Calculated properties

| formula | system | functional | remark | mixing energy relative to isostructural Pt3S2Se4 and Pt3S2Te4 sheets [meV atom⁻¹] |
|---|---|---|---|---|
| Pt3S2Te2Se2 | ultrathin sheet | HSE06 | doubtful: it includes the strain energy of another functional's geometry | 6.747 |